{"formula": "LiN2P", "sg": "No. 122", "xc": "DFT (r2SCAN)", "density [g/cc]": 2.95, "formation energy ΔEcp relative to the most competing phases [meV per atom]": -212, "cohesive energy Ec [eV per atom]": 4.60}
{"formula": "Ni5Ta", "sg": "No. 12", "xc": "r²SCAN+rVV10", "density [g/cc]": 11.55, "formation energy ΔEcp relative to the most competing phases [meV per atom]": 30, "cohesive energy Ec [eV per atom]": 5.68, "N(EF) [per eV per atom]": 0.68}
{"formula": "BReW", "sg": "No. 69", "xc": "DFT (r2SCAN)", "density [g/cc]": 17.74, "formation energy ΔEcp relative to the most competing phases [meV per atom]": 50, "N(EF) [per eV per atom]": 0.55}
{"formula": "PSe2Zr2", "sg": "No. 166", "xc": "r²SCAN+rVV10", "density [g/cc]": 5.49, "formation energy ΔEcp relative to the most competing phases [meV per atom]": 5, "cohesive energy Ec [eV per atom]": 5.74, "N(EF) [per eV per atom]": 0.30}
{"formula": "PdTi2W", "sg": "No. 123", "xc": "DFT (r2SCAN)", "density [g/cc]": 10.20, "formation energy ΔEcp relative to the most competing phases [meV per atom]": -1, "cohesive energy Ec [eV per atom]": 5.71, "N(EF) [per eV per atom]": 0.63}
{"formula": "Cs2BaNb2O7", "sg": "Fmm2", "xc": "DFT (r2SCAN)", "density [g/cc]": 5.79, "formation energy ΔEcp relative to the most competing phases [meV per atom]": -7, "cohesive energy Ec [eV per atom]": 5.85}
{"formula": "Fe5Co3", "sg": "Im-3m", "xc": "DFT (r2SCAN)", "density [g/cc]": 8.30, "formation energy ΔEcp relative to the most competing phases [meV per atom]": -1, "cohesive energy Ec [eV per atom]": 4.86, "N(EF) [per eV per atom]": 0.24}
{"formula": "C2NOScZr3", "sg": "No. 6", "xc": "DFT (r2SCAN)", "density [g/cc]": 6.22, "formation energy ΔEcp relative to the most competing phases [meV per atom]": 76, "cohesive energy Ec [eV per atom]": 7.29, "N(EF) [per eV per atom]": 0.26}
{"formula": "CoIn3", "sg": "No. 136", "xc": "r²SCAN+rVV10", "density [g/cc]": 8.30, "cohesive energy Ec [eV per atom]": 3.25, "N(EF) [per eV per atom]": 0.22}
{"formula": "YCd3", "sg": "Cmcm", "xc": "r²SCAN+rVV10", "density [g/cc]": 7.73, "formation energy ΔEcp relative to the most competing phases [meV per atom]": -23, "cohesive energy Ec [eV per atom]": 2.42, "N(EF) [per eV per atom]": 0.45}
{"formula": "LiHf36Sn18P17", "sg": "P-3m1", "xc": "DFT (r2SCAN)", "density [g/cc]": 10.25, "formation energy ΔEcp relative to the most competing phases [meV per atom]": 106, "cohesive energy Ec [eV per atom]": 5.64, "N(EF) [per eV per atom]": 0.59}
{"formula": "AsSbSe3", "sg": "No. 14", "xc": "DFT (r2SCAN)", "density [g/cc]": 4.83, "formation energy ΔEcp relative to the most competing phases [meV per atom]": 14, "cohesive energy Ec [eV per atom]": 2.80}